Simulation summary

r2SCAN+rVV10 run on rock-salt silver monofluoride in No. 225 finished: density = 7.23 g/cm³, energy above competing phases = 30 meV/atom, cohesive energy = 3.17 eV/atom; vs measured: density 7.076 g/cm³ (293 K), cohesive energy 136 kcal/mol (six-coordinate structure)
r2SCAN run on MnPd12Bi3 in P4/mmm finished: density = 12.22 g/cm³, energy above competing phases = 4 meV/atom, cohesive energy = 3.98 eV/atom, states at Fermi level = 0.25 per eV per atom
PBEsol run on hexagonal zirconium(II) oxide finished: density = 7.07 g/cm³, energy above competing phases = -63 meV/atom, states at Fermi level = 0.04 per eV per atom
r2SCAN run on Ni6PdSi in No. 123 finished: density = 9.12 g/cm³, energy above competing phases = 84 meV/atom, cohesive energy = 4.75 eV/atom, states at Fermi level = 1.01 per eV per atom